Simulation summary

At the DFT (PBEsol) level, tetragonal MoCuNi2 (I4/mmm) shows an elastic stiffness constant C13 of 217.1 GPa, an elastic stiffness constant C33 of 298.7 GPa, an elastic stiffness constant C44 of 131.9 GPa, an isotropically averaged Drude plasma energy of 3.506 eV, an in-plane Drude plasma frequency of 3.685 eV and a bulk resistivity × MFP, directional mean of 9.360 10⁻¹⁶ Ω m².
At the PET-MAD-S 1.6+D3(BJ) (machine-learned potential) level, NaScSeTe (R3m) shows a minimum optical phonon frequency ω_min at the Γ point (imaginary modes negative) of 111.8 1/cm.